Computed values

CaAgGe2, film with its surfaces parallel to the (010) planes, about 8 Å thick, orientation given in the ordered crystal's axes, with copper in place of the outermost silver
functional: HISS
work function φ: 4.11 eV

Sc6Au5Ga in Cmmm, (010) surface, 7.1 Å film
functional: r²SCAN+SOC
work function φ: 3.75 eV

tetragonal BaAg4Sb2 in P42/mnm, tetragonal, (100) surface, slab thickness = 12.7 Å
functional: vdW-DF2
work function φ: 4.12 eV

TaWMoSi6 in I4mm, (110) surface, 6.8 Å film
functional: rev-vdW-DF2
work function φ: 4.55 eV

Hf2Co2Zn in Immm, (100) surface, 8.0 Å film
functional: HSE12
work function φ: 4.32 eV

RhPt4Al5 in P4/m, (101) surface, 11.3 Å film
functional: GGA-PBEsol
work function φ: 4.68 eV

orthorhombic Ti5Te in Cmmm, orthorhombic, (100) surface, slab thickness = 6.0 Å
functional: r²SCAN+SOC
work function φ: 3.80 eV

tetragonal Sc5Au4In in P4/mmm, tetragonal, (101) surface, slab thickness = 13.2 Å
functional: HISS
work function φ: 3.67 eV

MgScIr2Ga2 in P-3m1, (11-20) surface, 4.3 Å film
functional: HSE
remark: doubtful
work function φ: 4.10 eV

tetragonal ZrIn2Ga in I4/mmm, tetragonal, (100) surface, slab thickness = 8.2 Å
functional: GGA-PBEsol
work function φ: 4.27 eV

orthorhombic YIrSn in Pnma, orthorhombic, (001) surface, slab thickness = 8.0 Å
functional: HSE12s
work function φ: 3.43 eV

monoclinic PtAg3 in C2/m, monoclinic, (010) surface, slab thickness = 7.1 Å
functional: HSE
work function φ: 4.29 eV

rhombohedral titanium(IV) selenide (TiSe2) in R-3m, rhombohedral, two-dimensional crystal, 1L
functional: r²SCAN
remark: doubtful
work function φ: 5.40 eV

tetragonal Mg2PdSn2 in I41/amd, tetragonal, (001) surface, slab thickness = 9.8 Å
functional: N12
work function φ: 3.65 eV

tetragonal Fe2CoPtNi2 in P4mm, tetragonal, (110) surface, slab thickness = 5.5 Å
functional: r²SCAN
work function φ: 4.80 eV

Rh2Ge in Pnma, (100) surface, 8.1 Å film
functional: r²SCAN
work function φ: 4.53 eV